First-principles data

Compound & Case & Functional & Remark & Result \\
\hline
Ru(dmbd)(CO)3 adsorbed on Ru(10-11) & dmbd: 2,3-dimethylbutadiene & rev-vdW-DF2 & some starts fell apart, so it may be short-lived & d$_{max}$(Ru-C) within the adsorbate 2.24 Å; d$_{max}$(C-O) within the adsorbate 1.31 Å \\
Ru(tmm)(CO)3 adsorbed on Ru/Si-terminated CsCl-type RuSi(110) precovered with 2.4 tmm per nm² & 1.7 nm² cell, tmm: trimethylenemethane & rev-vdW-DF2 & - & d$_{max}$(Ru-C) within the adsorbate 2.26 Å; longest intra-adsorbate C-C bond length 1.44 Å; C–O bond length in the adsorbate 1.15 Å \\